CH$_{2}$CHCHC* on Ir(100) by rev-vdW-DF2 → minimum bond length from adsorbed-species carbon to surface iridium 2.00 Å, d$_{max}$(C-C) within the adsorbate 1.51 Å, carbon–hydrogen bond length in the adsorbate 1.10 Å